Within HSE06, substitutional F at the O site in amorphous InGaZnO<sub>4</sub> quenched at 3 K/ps (at an O site originally bonded to Ga at 1.85 Å, Zn at 1.97 Å, Zn at 2.14 Å, In at 2.21 Å) (remark: a learned potential made the glass; not checked against measurements; one site in one model) is found to have a Fermi level, counted upwards from the conduction band minimum, at which the ion takes two electrons and parts into a neutral O vacancy and a distant ion (charge +1) of 0.72 eV.